Simulation summary

Q: What does r2SCAN give for neutral V_Pd in MnPdLaGe2 (space group I-4m2, No. 119) (cell size N_atoms = 25)?
A: The mean outward shift of the defect site's first shell of neighbours is -0.071 Å and the largest shift of a host atom is 0.076 Å.

Task: estimate the r2SCAN result for neutral V_O (next to 1 Mn and 1 Nb) in Ba3MnNb2O9 (barium manganese niobate) (space group P-3m1, No. 164) (cell size N_atoms = 30).
Answer: mean outward shift of the defect site's first shell of neighbours 0.110 Å and largest shift of a host atom 0.137 Å

Q: What does r2SCAN give for a neutral Ti vacancy in Ti2WIn (space group P4/mmm) (32-atom cell)?
A: The mean outward shift of the defect site's first shell of neighbours is -0.040 Å and the largest shift of a host atom is 0.121 Å.

Task: estimate the HSE06 result for neutral Ga_Ta in GaTaO4 (gallium orthotantalate) (space group Pnc2, No. 30) (cell size N_atoms = 24).
Answer: mean outward shift of the defect site's first shell of neighbours 0.022 Å and largest shift of a host atom 0.197 Å

Task: estimate the r2SCAN result for a neutral Sn vacancy (site 3 of 5) in La3ScSn12 (space group P4/mmm) (32-atom cell).
Answer: mean outward shift of the defect site's first shell of neighbours -0.040 Å and largest shift of a host atom 0.188 Å

Task: estimate the PBEsol result for neutral V_Al (12-fold site) in Al8Fe4Lu (space group I4/mmm, No. 139) (cell size N_atoms = 26).
Answer: mean outward shift of the defect site's first shell of neighbours -0.043 Å and largest shift of a host atom 0.224 Å

Q: What does r2SCAN give for neutral Vac_V (next to 1 Ti and 7 V) in V7Ti (space group R-3m, No. 166) (cell size N_atoms = 32)?
A: The mean outward shift of the defect site's first shell of neighbours is -0.168 Å and the largest shift of a host atom is 0.422 Å.

Q: What does r2SCAN give for a neutral Nb vacancy (next to 3 Nb, 1 Se and 5 Te) in Nb4GaTe6Se2 (space group Imm2) (26-atom cell)?
A: The mean outward shift of the defect site's first shell of neighbours is 0.009 Å and the largest shift of a host atom is 0.216 Å.

Task: estimate the r2SCAN+D3(BJ) result for neutral Pt_S (site 2 of 8) in Nb2TiPtS8 (space group P3m1, No. 156) (cell size N_atoms = 36).
Answer: mean outward shift of the defect site's first shell of neighbours 0.058 Å and largest shift of a host atom 0.144 Å

Task: estimate the r2SCAN result for neutral V_Ti in CoFeTi2Sb2 (space group I-42d, No. 122) (cell size N_atoms = 24) (remark: doubtful).
Answer: mean outward shift of the defect site's first shell of neighbours -0.048 Å and largest shift of a host atom 0.148 Å

Task: estimate the r2SCAN result for neutral V_Sr in In2AgSr (space group Cmcm, No. 63) (cell size N_atoms = 32).
Answer: mean outward shift of the defect site's first shell of neighbours -0.085 Å and largest shift of a host atom 0.211 Å

Q: What does r2SCAN give for neutral V_S (site 1 of 3) in Sn3HfS7Se (space group R3m, No. 160) (cell size N_atoms = 24)?
A: The mean outward shift of the defect site's first shell of neighbours is 0.143 Å and the largest shift of a host atom is 0.507 Å.

Task: estimate the r2SCAN result for a neutral Zn vacancy in Hg2Zn2OF6 (space group Fd-3m) (44-atom cell).
Answer: mean outward shift of the defect site's first shell of neighbours 0.258 Å and largest shift of a host atom 0.413 Å

Q: What does PBEsol give for neutral V_Ge (site 4 of 4) in FeLa2Ge4 (space group Amm2, No. 38) (cell size N_atoms = 35)?
A: The mean outward shift of the defect site's first shell of neighbours is -0.011 Å and the largest shift of a host atom is 0.114 Å.

Q: What does r2SCAN give for neutral W_Mo in ordered W0.8Mo0.2 (space group I4/m, No. 87) (cell size N_atoms = 25)?
A: The mean outward shift of the defect site's first shell of neighbours is 0.002 Å and the largest shift of a host atom is 0.002 Å.

Task: estimate the PBEsol result for neutral Co_Ni in NiCoLa (space group P-6m2, No. 187) (cell size N_atoms = 24).
Answer: mean outward shift of the defect site's first shell of neighbours -0.062 Å and largest shift of a host atom 0.062 Å